[r²SCAN] tetragonal P42/nmc ZrO₂ with Ba and Mo substituting 6.25% and 6.25% of the cations, respectively, stress-free, one quasi-random Zr28Ba2Mo2O64 cell (remark: the same calculation in r2SCAN+rVV10 missed its lab check; the monoclinic phase is strongly distorted): energy relative to the monoclinic phase = -5.3 meV per formula unit